Formula & Symmetry & Method & Result \\
\hline
Zn$_5$In & P4/mmm & r²SCAN & ⟨q$_{Bader}$⟩(Zn) -0.01 e; ⟨q$_{Bader}$⟩(In) 0.04 e \\
erbium nickelate & P2$_1$/c & r²SCAN+U & ⟨q$_{Bader}$⟩(Er) 2.22 e; ⟨q$_{Bader}$⟩(Ni) 1.43 e; ⟨q$_{Bader}$⟩(O) -1.21 e \\